Computed values

titanium disilicide (Fddd), 0.2 at.% excess Ti, with a the shortest axis and c the longest; PBEsol + transition-state theory with r2SCAN vibrations (remark: the same calculation in r2SCAN missed its lab check on diffusion in compounds; leaves out a mechanism that could be faster; a lower path may exist); activation energy for net-transport (non-tracer) diffusion of Ti along the c axis at 300 °C 3.41 eV; lg D of Ti parallel to c at 100 °C, mass-transport diffusivity rather than tracer diffusivity, D in cm² s⁻¹ -47.5; lg D of Ti parallel to c at 300 °C, mass-transport diffusivity rather than tracer diffusivity, D in cm² s⁻¹ -31.5; lg D of Ti parallel to c at 400 °C, mass-transport diffusivity rather than tracer diffusivity, D in cm² s⁻¹ -27.0
Al2Ti (Cmmm), 0.2 at.% excess Ti, with the a axis shorter than b; RPBE + transition-state theory with r2SCAN vibrations (remark: the same calculation in r2SCAN missed its lab check on diffusion in compounds; a lower path may exist); activation energy for net-transport (non-tracer) diffusion of Ti along the c axis at 300 °C 2.36 eV; lg D of Ti parallel to c at 100 °C, mass-transport diffusivity rather than tracer diffusivity, D in cm² s⁻¹ -36.1; lg D of Ti parallel to c at 300 °C, mass-transport diffusivity rather than tracer diffusivity, D in cm² s⁻¹ -24.9; lg D of Ti parallel to c at 400 °C, mass-transport diffusivity rather than tracer diffusivity, D in cm² s⁻¹ -21.9
pentatitanium trisilicide (P6_3/mcm), 0.2 at.% excess Ti; r2SCAN + transition-state theory with r2SCAN vibrations (remark: this method missed its lab check on diffusion in compounds; a lower path may exist; uses lower magnetic states in which it wasn't relaxed); Arrhenius activation energy of the basal-plane mass-transport diffusion coefficient of Ti (not the tracer coefficient) at 300 °C 4.42 eV; lg(D⊥c/(cm²/s)) of Ti, net-transport non-tracer diffusivity, T = 100 °C -61.9; lg(D⊥c/(cm²/s)) of Ti, net-transport non-tracer diffusivity, T = 300 °C -41.5; lg(D⊥c/(cm²/s)) of Ti, net-transport non-tracer diffusivity, T = 400 °C -35.6; frequency factor D0 for net titanium transport perpendicular to the c axis (not tracer diffusion) 0.002 cm²/s; ΔV* for Ti diffusion ⊥ c (net transport, not tracer) 0.65 atomic volumes